First-principles data

fcc-Ir(111)/melt-quenched-Ti3SiN4/fcc-Ir(111) stack with a barrier of about 10 Å, mean of 3 small samples, listed from the bottom up, close-packed rows parallel, the two leads aligned; r2SCAN meta-GGA (remark: this method missed its lab check; a learned potential made the glass; the film has at least partly crystallized; it has moments that may be an artifact); rigid work of separation at the weakest rigid cut: 3.92 J/m2; work of separation after relaxation at the weakest rigid cleavage plane: 2.71 J/m2
amorphous In-Zn oxide (In:Zn = 5:1), O atom (bonded to 2 In and 1 Zn at 1.93 to 2.10 Å), defect-free, quenched sample 7; HSE06 on r²SCAN geometries (remark: such values missed their lab check; a learned potential made the glass); nuclear quadrupole coupling constant C_Q of ¹⁷O: 4.75 MHz
amorphous In-Ga-O with In:Ga = 1:2, 13 O atoms (those within 4 Å of the defect) at an O vacancy (charge 0; the missing O was bonded to 2 In and 2 Ga; nearest metals In at 1.8 Å, Ga at 2.1 Å, Ga at 2.1 Å, In at 2.6 Å and Ga at 3.3 Å); r2SCAN meta-GGA (remark: not checked against measurements; a learned potential made the glass); mean O 1s ΔBE (initial state, same atoms, defective minus defect-free): 0.16 eV
aqueous [Rh(C2H3N3)(OH)(H2O)4]²⁺, octahedral, singlet, ligand bound by 1 ring N, protonated at ring N; ligand, in any protonation state: 1,2,4-triazole; ωB97M-V/SMD//B3LYP-D4 with no outer waters; WBI(Rh–N_ring): 0.49; Wiberg index W_Rh–OH: 0.61; smallest WBI between Rh and a coordinated water molecule: 0.24; largest Wiberg index between rhodium and any aqua ligand: 0.36
single Zn atom adsorbed on Nb(110); transition-state theory on PBEsol with r²SCAN+rVV10's prefactor (remark: the same calculation in r2SCAN+rVV10 missed its lab check on barriers; only a scale, as the barrier is under 3 kT); hop frequency per pathway in the easiest direction at 400 °C: 8.9e+10 s⁻¹
N2H4* dissociation to 2 NH2* on the Mo(110) surface covered with 3.6 PF3 per nm², 1.12 nm² cell; RPBE//rev-vdW-DF2; energy barrier for the surface reaction from the adsorbed initial state: 0.39 eV; transition-state energy relative to the separately adsorbed products: 2.97 eV; ΔΔE_TS (covered − clean, each vs. gas phase): -0.32 eV
Hf–O bond cleavage in Hf(OH)3-OHf(OH)3 (a cluster model of HfO2) by F⁻ in aqueous solution, 4 further explicit waters, etchant at 1 mol/L, a path on which the metal first binds the new group; PBE0-D3(BJ)/SMD//B3LYP-D4 (remark: this method missed its lab check; the metal has fewer neighbors than in many solids, so may react far more easily than its film; the metal may hold too few waters; ωB97M-V's barriers on metals are below measured ones; forms with a further bridge, which can be much lower, were left out); largest free energy barrier at 25 °C measured from the reactants or any preceding minimum: 56.9 kJ mol⁻¹; log10 of the per-bond transition state theory rate in s⁻¹ at 25 °C in 1 M etchant: 2.8
amorphous In-Zn-O with In:Zn = 1:3, O atom (bonded to 4 Zn; 2.88 Å from the defect) at interstitial H (charge -1; as H on metal; nearest metals Zn at 1.7 Å, In at 1.9 Å, Zn at 2.2 Å, In at 2.5 Å and Zn at 2.9 Å); r2SCAN meta-GGA (remark: not checked against measurements; a learned potential made the glass; usually not the lowest form at this charge; without the cell's charged background, about 0.2 eV higher per unit of positive charge; with the core hole its sign may differ); O 1s BE shift (initial state only) vs. mean O BE of the defect-free film: -0.28 eV; ΔEB(O 1s, initial state) with respect to the same site in the defect-free cell: -0.14 eV